DFT results

LDA predicts that rhombohedral Sb2 Sr1 Tl2 (#166) has a density of states within about 0.2 eV of the Fermi level of 0.165 states/eV per atom.